Calculated properties

r²SCAN shifted to the HSE06 gap gives trigonal BiInV₂O₈ (P3̄m1) a threshold energy for direct absorption of 1 per micrometer of 4.32 eV, a computed absorption threshold measured from the band-gap energy of 0.23 eV, a threshold energy for direct absorption of 10 per micrometer of 4.43 eV, a direct-transition absorption coefficient α(589 nm) of 0.00 per μm and an ideal solar cell efficiency for a 0.5 μm thick absorber with direct absorption only of 0.0 %.

r²SCAN+rVV10 shifted to the HSE06 gap gives triclinic C₁₁H₁₂CoN₂O₄ (P1̄) a threshold energy for direct absorption of 1 per micrometer of 4.54 eV, a computed absorption threshold measured from the band-gap energy of 0.07 eV, a threshold energy for direct absorption of 10 per micrometer of 6.07 eV, a direct-transition absorption coefficient α(589 nm) of 0.00 per μm and an ideal solar cell efficiency for a 0.5 μm thick absorber with direct absorption only of 0.0 %.

r²SCAN+rVV10 shifted to the HSE06 gap predicts that monoclinic RbLiPuCl₅ (C2/c) has a threshold energy for direct absorption of 1 per micrometer of 3.63 eV, a computed absorption threshold measured from the band-gap energy of 0.12 eV, a threshold energy for direct absorption of 10 per micrometer of 6.23 eV, a direct-transition absorption coefficient α(589 nm) of 0.00 per μm and an ideal solar cell efficiency for a 0.5 μm thick absorber with direct absorption only of 0.5 %.

r²SCAN+rVV10 shifted to the HSE06 gap predicts that CmAt3 (R-3) has a threshold energy for direct absorption of 1 per micrometer of 3.72 eV, a computed absorption threshold measured from the band-gap energy of 0.46 eV, a threshold energy for direct absorption of 10 per micrometer of 3.89 eV, a direct-transition absorption coefficient α(589 nm) of 0.00 per μm and an ideal solar cell efficiency for a 0.5 μm thick absorber with direct absorption only of 0.5 %.